Within PET-OMAD-S (machine-learned potential), Ge1 Sc2 Se2 Te2 in #44 is found to have a volume of 25.4 Å^3/atom. Ga2 In1 Mn9 in #189 (+2% biaxial strain in the (0001) plane) was studied in PET-OMat-S (machine-learned potential), where its E_strain equals 3.433 meV atom⁻¹ and its average in-plane stress (σxx + σyy)/2 (tensile > 0) equals 1.598 GPa. Within DFT-PBE, Co8 Cu1 Mo1 Nb2 in #115 is found to have a DOS near EF (about ±0.4 eV) of 1.392 states/eV per atom, an electron spin polarization in an energy window around EF of -30.25 % and a highest spin magnetic moment among all atomic sites of 1.232 μ_B. Within PET-OMAD-S (machine-learned potential), Al4 Ge1 Mg1 N6 in #8 is found to have a bulk modulus of 178 GPa. N1 V1 in #194 (+0.5% biaxial strain in the (0001) plane) was studied in GFN1-xTB (tight binding), where its E_strain equals 0.524 meV atom⁻¹ and its average in-plane stress (σxx + σyy)/2 (tensile > 0) equals 1.168 GPa. In1 N2 Sc1 in #166 (+2% biaxial strain in the (0001) plane, other dimensions held) was studied in DFT (LDA), where its calculated band gap equals 1.84 eV. Within DFT (LDA), Ge1 O2 Pt1 in #99 (remark: doubtful) is found to have a directionally averaged hole effective mass (harmonic mean) of 1.189 m0. Within vdW-DF-cx, S3 Se1 Te1 Zn5 in #20 is found to have a calculated band gap of 1.38 eV.